DFT results

formula & space group & system & functional & remark & result & observed \\
\hline
Co$_{2}$IrNi$_{3}$Ga$_{2}$ & P-4m2, no. 115 & (001)-plane biaxial strain: +0.75% & CHGNet 0.3.0 (machine-learned potential) & doubtful: it relaxed to a cell whose proportions differ from the given one's by over 8% & cell volume per atom 12.0 Å³/atom & - \\
Mg$_{4}$IrPtAl$_{2}$ & P-6m2, no. 187 & (0001)-plane biaxial strain: -2% & PBEsol & - & total energy per atom referenced to zero strain 11.21 meV/atom; ⟨σ$_{∥}$⟩ (tension positive) -5.426 GPa & - \\
Sr$_{8}$Ir$_{4}$CoPd$_{3}$ & R3m, no. 160 & - & rVV10 & doubtful: it includes the strain energy of another functional's geometry & formation energy from the elements -0.26 eV/atom & - \\
Sr3Ag2Zn2Sb4 & P-3m1 & - & HSE06 & - & density of states N(E) averaged over approximately E$_{F}$ ± 0.4 eV 0.043 states/eV per atom & - \\
C14H4Te12 & P-1 & - & r2SCAN & - & calculated smallest direct gap 0.578 eV & - \\
Na$_{2}$BeSnP$_{2}$ & P3m1, no. 156 & - & SevenNet-l3i5 (machine-learned potential) & - & cell volume per atom 21.1 Å³/atom & - \\
PbSn$_{2}$ZnTe$_{4}$ & Pmm2, no. 25 & - & PBEsol & - & formation energy from the elements -0.23 eV/atom & - \\
TbPtC$_{2}$ & Amm2, no. 38 & - & mBEEF & - & net magnetic moment μ 1.44 μB/atom & - \\
In$_{5}$AlN$_{3}$As$_{3}$ & P3m1, no. 156 & - & PBEsol & - & cell volume per atom 20.4 Å³/atom & - \\
AgGe$_{2}$Te$_{3}$ & C2/c, no. 15 & - & mBEEF & - & density of states N(E) averaged over approximately E$_{F}$ ± 0.4 eV 0.444 states/eV per atom & - \\
Rb2K2AgAuP2 & Pm & +1.5% biaxial strain in the (010) plane & HSE06 & - & longest Ag bond length in the first coordination shell 2.460 angstrom; (010) out-of-plane strain -1.237 % & - \\
LaZnP & P6$_{3}$/mmc, no. 194 & - & PBEsol & doubtful & density of states N(E) averaged over approximately E$_{F}$ ± 0.2 eV 0.245 states/eV per atom & - \\
Ti2GaN & P63/mmc & - & LDA & - & density of states N(E) averaged over approximately E$_{F}$ ± 0.2 eV 0.417 states/eV per atom & - \\
MgTaVO$_{6}$ & Cm, no. 8 & - & r2SCAN & doubtful & electron effective mass 2.49 m0 & - \\
Ti5In4Ga & P4/mmm & +3% uniaxial strain along [110], other dimensions held & LDA & - & density of states N(E) averaged over approximately E$_{F}$ ± 0.2 eV 0.905 states/eV per atom & - \\
Cd$_{4}$GeSiO$_{8}$ & P2/m, no. 10 & - & r2SCAN & - & cell volume per atom 11.2 Å³/atom & - \\
Ga2In5As2Sb5 & R3m & at 1 GPa & r2SCAN & - & dilatation ΔV/V -1.928 % & - \\
InGaAl3Sb5 & R3m & R3m order with 21% unlike pairs & HSE06 & - & calculated band gap 0.84 eV & - \\
α-BeCl$_{2}$ & - & - & LDA (VWN) & - & calculated smallest direct gap 6.355 eV & - \\
HfS$_{3}$ & P2$_{1}$/m, no. 11 & uniaxial [100] strain of +3%, laterally clamped & rev-vdW-DF2 & - & total energy per atom referenced to zero strain 5.666 meV/atom; σ$_{uniaxial}$ (tensile > 0) 2.987 GPa & - \\
NaFeAlH$_{6}$ & P312, no. 149 & (0001)-plane biaxial strain: +0.75% & TASK & doubtful & harmonic mean of the directional hole effective masses 7.042 m0 & - \\
beta-GaS & - & -1.5% [11-20] uniaxial strain & r2SCAN0 & - & calculated smallest direct gap 3.923 eV & unstrained GaS (P63/mmc): smallest direct gap 2.83 eV (single crystal, 298 K, E0 reflection peak at zone centre, possibly excitonic, same for both polarizations) \\
TaNb2Cu2Al7 & Cm & - & WC & doubtful: it includes the strain energy of another functional's geometry & formation energy from the elements -0.23 eV/atom & - \\
LiTiIrSn & F-43m, no. 216 & - & PBEsol & - & cell volume per atom 15.2 Å³/atom & - \\